First-principles data

HgSn$_{4}$PbSe$_{6}$ (P2/m), +3% biaxial strain in (010), no Poisson relaxation / v2-sregTM / near-Fermi-level density of states (DOS, window half-width ≈ 0.4 eV): 0.187 states/eV per atom
Rh2AlIn (P-3m1) / LDA / near-Fermi-level density of states (DOS, window half-width ≈ 0.4 eV): 0.425 states/eV per atom
Ti2Mo8AlNi (P-1) / HISS / near-Fermi-level density of states (DOS, window half-width ≈ 0.4 eV): 0.654 states/eV per atom
Cr$_{4}$Mo$_{2}$NbZrC$_{4}$ (I4mm), at 2.5 GPa / r2SCAN+SOC / near-Fermi-level density of states (DOS, window half-width ≈ 0.4 eV): 0.597 states/eV per atom
HfMo2VN4 (Cm) / r²SCAN (remark: doubtful: the cells may differ in a second way, such as a distortion that only some of them made, so their differences needn't come from the stated change) / near-Fermi-level density of states (DOS, window half-width ≈ 0.4 eV): 0.359 states/eV per atom
Ir$_{13}$Cr$_{3}$ (Amm2) / LDA / near-Fermi-level density of states (DOS, window half-width ≈ 0.4 eV): 1.031 states/eV per atom / maximum local spin moment: 0.001 μ_B / degree of spin polarisation around E$_{F}$: 4.48 %
Al$_{3}$Ti$_{6}$C$_{2}$N (P6$_{3}$22), (0001)-plane biaxial strain: +1.5% / GGA-PBEsol / near-Fermi-level density of states (DOS, window half-width ≈ 0.4 eV): 0.383 states/eV per atom / strain energy: 5.904 meV per atom / ⟨σ$_{∥}$⟩ (tension positive): 4.971 GPa
Sn$_{3}$Cd$_{3}$Se$_{4}$Te$_{2}$ (C2/m) / GGA-PBEsol / near-Fermi-level density of states (DOS, window half-width ≈ 0.4 eV): 0.193 states/eV per atom